Simulation summary

Task: estimate the HSE06@PBE result for a 2D form of BiSbSeTe2 [R3m] (2 ML).
Answer: calculated minimum vertical band gap 0.733 eV

Q: What does PBE give for a neutral P-on-Co antisite in skutterudite CoP3 (Co-rich limit, 32-atom supercell) (remark: doubtful: it includes the strain energy of another functional's geometry)?
A: The defect formation energy is 4.45 eV.

Q: What does HSE06@PBE give for a (110)-oriented slab of InSb (~9 Å thick, outermost Sb replaced by P)?
A: The calculated minimum vertical band gap is 0.805 eV.

Q: What does PBEsol give for In2AlAs3 [Cc] (remark: doubtful: the gap is so narrow that the bands may be crossed or inverted)?
A: The calculated minimum vertical band gap is 0.128 eV.

As measured, SnO (P4/nmm) has an electron affinity of 3.8 eV (printed film about 4 nm thick, UPS).
Task: estimate the r²SCAN+rVV10 result for a 2D form of SnO [Pnma] (4 ML).
Answer: CBM depth below vacuum 3.23 eV

Q: What does PET-OMat-S+D3(BJ) (machine-learned potential) give for In2Ga2AlP4As [Cm]?
A: The bulk elastic modulus is 72 GPa.

In experiments on Bi (R-3m), a = 4.55, c = 11.86 Å (trigonal) and the density is 9.78 g/cm³.
Task: estimate the PBE result for rhombohedral Bi.
Answer: a 4.582 Å, lattice parameter c 12.11 Å, mass density 9.454 g/cm3, avg. NN distance rNN 3.105 Å and separation of the closest pair of atoms 3.105 Å

Q: What does PET-OMAD-S+D3(BJ) (machine-learned potential) give for Si incorporated on the Ga sublattice (site 1 of 3) in Cu4InGa3O8 [P2/m] (1 of 6 replaced)?
A: The substitution energy E_sub is -0.94 eV.

Q: What does PBE+D3(BJ) give for the Ga3As2Sb (11-20) surface [P3m1] (6.2 Å thick film)?
A: The CBM depth below vacuum is 4.68 eV.

Task: estimate the r2SCAN result for a neutral In vacancy (next to 1 As and 3 P) in In3P2As [P3m1] (24-atom cell, from the pure elements) (remark: doubtful: it includes the strain energy of another functional's geometry).
Answer: defect formation energy 4.37 eV

Task: estimate the r2SCAN result for a neutral Al vacancy (site 2 of 3) in MgAl2 [Cmmm] (36-atom cell).
Answer: near-Fermi-level density of states (DOS, window half-width ≈ 0.4 eV) 0.388 states/eV per atom

Task: estimate the PET-OMat-S (machine-learned potential) result for Ge incorporated on the Al sublattice (next to 2 Al, 4 Cu and 4 Ru) in RuCuAl3 [I4mm] (1 of 15 replaced).
Answer: substitution energy E_sub 1.22 eV